Simulation summary

Te substituting for B in AlB2-type HfB2 [P6/mmm] (1 in 16) was studied in SevenNet-0 (machine-learned potential), where its substitution energy equals 5.6 eV.